{"compound": "Cr4InAlC2", "space_group": "P-6m2", "system": "neutral antisite Cr on the In sublattice (Cr_In), 32-atom cell", "method": "PBEsol+DMFT", "largest long-lived d-shell local moment in the paramagnetic state [μB]": 3.703, "maximum equal-time d-shell moment [μB]": 3.912}
{"compound": "Sc2Co3Si", "space_group": "P63/mmc", "method": "PBEsol+DMFT", "largest long-lived d-shell local moment in the paramagnetic state [μB]": 0.153, "maximum equal-time d-shell moment [μB]": 1.421, "quasiparticle mass enhancement": 1.327}
{"compound": "D03 Fe3Si", "system": "Cu replacing Si (Cu_Si), 1 in 8", "method": "PBEsol+DMFT", "largest long-lived d-shell local moment in the paramagnetic state [μB]": 2.291, "maximum equal-time d-shell moment [μB]": 2.576}
{"compound": "Mg3Y2Cu", "space_group": "R-3m", "system": "Co substituting for Cu, 1 in 4", "method": "PBEsol+DMFT", "largest long-lived d-shell local moment in the paramagnetic state [μB]": 0.432, "maximum equal-time d-shell moment [μB]": 1.486}
{"compound": "Mn2Fe3Al3", "space_group": "Immm", "method": "PBEsol+DMFT", "largest long-lived d-shell local moment in the paramagnetic state [μB]": 0.619, "maximum equal-time d-shell moment [μB]": 2.119, "quasiparticle mass enhancement": 1.586}
{"compound": "WMo2Co2", "space_group": "I4mm", "method": "PBEsol+DMFT", "largest long-lived d-shell local moment in the paramagnetic state [μB]": 0.667, "maximum equal-time d-shell moment [μB]": 1.771, "quasiparticle mass enhancement": 1.879}
{"compound": "Ba3Nb2SnO9", "space_group": "P-3m1", "method": "PBEsol+DMFT", "largest long-lived d-shell local moment in the paramagnetic state [μB]": 0.399, "maximum equal-time d-shell moment [μB]": 1.502, "quasiparticle mass enhancement": 1.415}
{"compound": "MnFe2Ga", "space_group": "Fm-3m", "system": "(110) surface, 6.0 Å film", "method": "PBEsol+DMFT", "remark": "not the ground state", "largest long-lived d-shell local moment in the paramagnetic state [μB]": 2.649, "maximum equal-time d-shell moment [μB]": 3.078}
{"compound": "Li2RhAl", "space_group": "F-43m", "method": "PBEsol+DMFT", "largest long-lived d-shell local moment in the paramagnetic state [μB]": 0.042, "maximum equal-time d-shell moment [μB]": 1.050, "quasiparticle mass enhancement": 1.041}
{"compound": "Fe5Sn", "space_group": "C2/m", "method": "PBEsol+DMFT", "largest long-lived d-shell local moment in the paramagnetic state [μB]": 2.134, "maximum equal-time d-shell moment [μB]": 2.503}
{"compound": "NaCrF6", "space_group": "R-3", "method": "PBEsol+DMFT", "largest long-lived d-shell local moment in the paramagnetic state [μB]": 1.014, "maximum equal-time d-shell moment [μB]": 1.667}
{"compound": "Na2Fe2OSe2", "space_group": "I4/mmm", "system": "(100) surface, 10.0 Å film", "method": "PBEsol+DMFT", "largest long-lived d-shell local moment in the paramagnetic state [μB]": 3.536, "maximum equal-time d-shell moment [μB]": 3.592}
{"compound": "Ta2Nb7", "space_group": "C2/m", "method": "PBEsol+DMFT", "largest long-lived d-shell local moment in the paramagnetic state [μB]": 0.164, "maximum equal-time d-shell moment [μB]": 1.744, "quasiparticle mass enhancement": 1.094}
{"compound": "Fe2ZnAl", "space_group": "I-4m2", "system": "(100) surface, 5.4 Å film", "method": "PBEsol+DMFT", "largest long-lived d-shell local moment in the paramagnetic state [μB]": 2.364, "maximum equal-time d-shell moment [μB]": 2.603}
{"compound": "MnFeSn4", "space_group": "I422", "system": "(1 0 0) surface, 9.7 Å film", "method": "PBEsol+DMFT", "largest long-lived d-shell local moment in the paramagnetic state [μB]": 3.201, "maximum equal-time d-shell moment [μB]": 3.404}
{"compound": "TiFe2Al5", "space_group": "I4/mmm", "system": "(1 0 0) surface, 5.9 Å film", "method": "PBEsol+DMFT", "largest long-lived d-shell local moment in the paramagnetic state [μB]": 1.941, "maximum equal-time d-shell moment [μB]": 2.373}
{"compound": "Sc3Ir2Co", "space_group": "P-3m1", "method": "PBEsol+DMFT", "largest long-lived d-shell local moment in the paramagnetic state [μB]": 0.388, "maximum equal-time d-shell moment [μB]": 1.451, "quasiparticle mass enhancement": 1.535}
{"compound": "ScIrCoGa", "space_group": "F-43m", "system": "La replacing Sc (La_Sc), 1 in 8", "method": "PBEsol+DMFT", "largest long-lived d-shell local moment in the paramagnetic state [μB]": 0.193, "maximum equal-time d-shell moment [μB]": 1.443}
{"compound": "BaLaNi2As2", "space_group": "P-3m1", "system": "Sb replacing As (Sb_As), 1 in 8", "method": "PBEsol+DMFT", "largest long-lived d-shell local moment in the paramagnetic state [μB]": 0.113, "maximum equal-time d-shell moment [μB]": 0.973}
{"compound": "ZrTiV2N4", "space_group": "R-3m", "method": "PBEsol+DMFT", "largest long-lived d-shell local moment in the paramagnetic state [μB]": 0.905, "maximum equal-time d-shell moment [μB]": 1.968}
{"compound": "Heusler-type Mn3Si", "system": "Au replacing Si (Au_Si), 1 in 8", "method": "PBEsol+DMFT", "largest long-lived d-shell local moment in the paramagnetic state [μB]": 2.229, "maximum equal-time d-shell moment [μB]": 2.730}
{"compound": "MnFeB2", "space_group": "Pmc21", "method": "PBEsol+DMFT", "largest long-lived d-shell local moment in the paramagnetic state [μB]": 1.145, "maximum equal-time d-shell moment [μB]": 2.176, "quasiparticle mass enhancement": 2.505}
{"compound": "Ta2MnFe7Cd2", "space_group": "Pm", "method": "PBEsol+DMFT", "largest long-lived d-shell local moment in the paramagnetic state [μB]": 1.461, "maximum equal-time d-shell moment [μB]": 2.417, "quasiparticle mass enhancement": 2.445}
{"compound": "Mn8N", "space_group": "Fm-3m", "method": "PBEsol+DMFT", "largest long-lived d-shell local moment in the paramagnetic state [μB]": 3.651, "maximum equal-time d-shell moment [μB]": 3.785}
{"compound": "TiNb2Ga3", "space_group": "P2/m", "method": "PBEsol+DMFT", "largest long-lived d-shell local moment in the paramagnetic state [μB]": 0.144, "maximum equal-time d-shell moment [μB]": 1.708, "quasiparticle mass enhancement": 1.144}
{"compound": "FeCoPd2", "space_group": "I4/mmm", "system": "(100) surface, 3.7 Å film", "method": "PBEsol+DMFT", "largest long-lived d-shell local moment in the paramagnetic state [μB]": 2.918, "maximum equal-time d-shell moment [μB]": 3.004}
{"compound": "Ag2CrGaF8", "space_group": "Cmmm", "system": "(0 1 0) surface, 11.4 Å film", "method": "PBEsol+DMFT", "largest long-lived d-shell local moment in the paramagnetic state [μB]": 2.943, "maximum equal-time d-shell moment [μB]": 3.023}
{"compound": "Ta2CrPd9", "space_group": "P4/mmm", "method": "PBEsol+DMFT", "largest long-lived d-shell local moment in the paramagnetic state [μB]": 4.480, "maximum equal-time d-shell moment [μB]": 4.543}
{"compound": "Ti4CrCN4", "space_group": "R3m", "system": "Pb replacing Ti (Pb_Ti) (site 2 of 4), 1 in 16", "method": "PBEsol+DMFT", "largest long-lived d-shell local moment in the paramagnetic state [μB]": 2.414, "maximum equal-time d-shell moment [μB]": 2.760}
{"compound": "TaMnRh6", "space_group": "P4/mmm", "system": "Hf replacing Ta (Hf_Ta), 1 in 4", "method": "PBEsol+DMFT", "largest long-lived d-shell local moment in the paramagnetic state [μB]": 3.673, "maximum equal-time d-shell moment [μB]": 3.839}
{"compound": "Ba2TaNbO6", "space_group": "Fm-3m", "system": "In replacing Ta (In_Ta), 1 in 4", "method": "PBEsol+DMFT", "largest long-lived d-shell local moment in the paramagnetic state [μB]": 0.865, "maximum equal-time d-shell moment [μB]": 1.764}
{"compound": "Ta3TiSi4", "space_group": "Cmc21", "method": "PBEsol+DMFT", "largest long-lived d-shell local moment in the paramagnetic state [μB]": 0.128, "maximum equal-time d-shell moment [μB]": 1.624, "quasiparticle mass enhancement": 1.040}